{"formula": "diamond (C)", "case": "Au_C center, charge 0, spin 3/2, about Td symmetry, nucleus: C with 4 C at 1.49 to 1.56 Å, 2.59 Å from the atom with the most spin, mean of 12 alike", "xc": "PBEsol on HSE06 geometries", "isotropic ¹³C hyperfine coupling a [MHz]": -2.21, "axial ¹³C hyperfine coupling b (A∥ = a + 2b) [MHz]": 0.62, "net spin on the atom (in its Voronoi cell) [electrons]": 0.017}
{"formula": "4H-SiC", "sg": "P63mc, No. 186", "case": "nearest-neighbor P_C–P_Si pair, 4H polytype, charge +1, spin 1/2, on the hexagonal site of C and the quasi-cubic site of Si, about Cs symmetry, nucleus: C with 1 P at 1.79 Å and 3 Si at 1.90 to 1.93 Å, 1.79 Å from the atom with the most spin, mean of 2 alike", "xc": "r2SCAN on HSE06 geometries", "remark": "this charge is never the stable one; in a test radical the isotropic part was over 25% off the all-electron value", "isotropic ¹³C hyperfine coupling a [MHz]": 30.8, "axial ¹³C hyperfine coupling b (A∥ = a + 2b) [MHz]": 2.14}